Calculated properties

DFT (PBEsol) predicts that Au$_{12}$Zn$_{3}$Sn in P4/mmm, no. 123 has a density of states within about 0.4 eV of the Fermi level of 0.335 states/eV per atom. r2SCAN+rVV10 gives Nb2GaSn3 in Fdd2 (on the lattice of Nb2Sn3Pb) a density of states within about 0.4 eV of the Fermi level of 0.477 states/eV per atom. DFT (r2SCAN) predicts that Mg$_{5}$Ir$_{6}$Al in Immm, no. 71 has a density of states within about 0.4 eV of the Fermi level of 0.645 states/eV per atom, a shear modulus (Hill average) of 85.98 GPa, a Young's modulus (Hill average) of 220.6 GPa, a Poisson's ratio (Hill average) of 0.283, a longitudinal speed of sound in a polycrystal of 4.776 km/s and a transverse speed of sound in a polycrystal of 2.629 km/s. hybrid DFT (HSE06) predicts that FePd$_{8}$Cu$_{2}$ in C2/m, no. 12 (ε$_{biax}$ = +2% in the (001) plane, all other strains zero) has a density of states within about 0.4 eV of the Fermi level of 0.401 states/eV per atom, a spin polarisation near the Fermi level of -48.39 % and a largest spin moment on one atom of 3.892 μB. DFT (PBEsol) gives La$_{2}$SbSe in Fd-3m, no. 227 (+2.4% isotropic strain within the (001) plane) a density of states within about 0.4 eV of the Fermi level of 0.476 states/eV per atom, an energy relative to the unstrained cell of 17.40 meV/atom and a mean in-plane stress, positive in tension of 3.620 GPa. HSE12s predicts that Nb2IrCo in R-3m has a density of states within about 0.4 eV of the Fermi level of 0.653 states/eV per atom, a spin polarisation near the Fermi level of -7.64 % and a largest spin moment on one atom of 2.117 μB. v2-sregTM predicts that SnPt$_{4}$Te$_{10}$ in C2/m, no. 12 (under an applied pressure of 3 GPa) has a density of states within about 0.4 eV of the Fermi level of 0.369 states/eV per atom. DFT (PBEsol) gives Mn2RuC6P6 in P-31m a density of states within about 0.4 eV of the Fermi level of 0.445 states/eV per atom and a largest spin moment on one atom of 3.278 μB. r2SCAN+D3(BJ) predicts that Zr$_{2}$Pt$_{2}$Se$_{5}$Te$_{3}$ in P3m1, no. 156 has a density of states within about 0.4 eV of the Fermi level of 0.285 states/eV per atom. r2SCAN-L gives Sr$_{4}$Pd$_{8}$Bi$_{3}$Sb in Fmm2, no. 42 (ε$_{biax}$ = +3% in the (010) plane, all other strains zero) a density of states within about 0.4 eV of the Fermi level of 0.436 states/eV per atom. hybrid DFT (HSE06) gives LaIn$_{2}$ in Cmmm, no. 65 a density of states within about 0.4 eV of the Fermi level of 0.445 states/eV per atom. WC predicts that Ni5In2 in Cccm has a density of states within about 0.4 eV of the Fermi level of 1.040 states/eV per atom. DFT (PBEsol) predicts that Gd$_{6}$Cu$_{2}$ZnAg$_{3}$ in I4mm, no. 107 has a density of states within about 0.4 eV of the Fermi level of 1.462 states/eV per atom, a spin polarisation near the Fermi level of -32.87 %, a shear modulus (Hill average) of 26.36 GPa, a Young's modulus (Hill average) of 70.04 GPa, an elastic constant C11 of 109.6 GPa and an elastic constant C12 of 35.85 GPa. rMS-RPBEl gives Ti$_{2}$Ta$_{2}$Se$_{7}$Te in Pm, no. 6 (-1% isotropic strain within the (001) plane) a density of states within about 0.4 eV of the Fermi level of 0.423 states/eV per atom. AM05 gives Ge$_{6}$Si$_{5}$C$_{3}$ in Cm, no. 8 (uniaxial strain ∥ [001]: -2%) a density of states within about 0.4 eV of the Fermi level of 0.062 states/eV per atom. r2SCAN+SOC gives NbW2Mo8 in C2/m (-0.8% biaxial strain in the (010) plane) a density of states within about 0.4 eV of the Fermi level of 0.501 states/eV per atom. TM gives TiAl3-type VPt$_{3}$ (spin-restricted) a density of states within about 0.4 eV of the Fermi level of 0.970 states/eV per atom. DFT (PBEsol) predicts that Au7Pd2In2 in C2/m has a density of states within about 0.4 eV of the Fermi level of 0.385 states/eV per atom. hybrid DFT (HSE06) predicts that PtTi in Pnma, no. 62 has a density of states within about 0.4 eV of the Fermi level of 0.419 states/eV per atom. OFR2 predicts that La$_{3}$Te$_{4}$ in I-43d, no. 220 (uniaxial strain ∥ [110]: +2%) (remark: doubtful: the result may owe much to the strain of another method's geometry) has a density of states within about 0.4 eV of the Fermi level of 0.831 states/eV per atom. SCAN+rVV10 gives Ca3CrN3 in Cmcm a density of states within about 0.4 eV of the Fermi level of 0.205 states/eV per atom, a spin polarisation near the Fermi level of 56.22 % and a largest spin moment on one atom of 0.841 μB. optB86b-vdW gives Cr$_{5}$B$_{3}$ in I4/mcm, no. 140 a density of states within about 0.4 eV of the Fermi level of 0.826 states/eV per atom. hybrid DFT (HSE06) gives PdSn$_{3}$P$_{4}$ in Amm2, no. 38 a density of states within about 0.4 eV of the Fermi level of 0.195 states/eV per atom. DFT (r2SCAN) predicts that HfZrTa6Ge4 in Amm2 has a density of states within about 0.4 eV of the Fermi level of 0.352 states/eV per atom.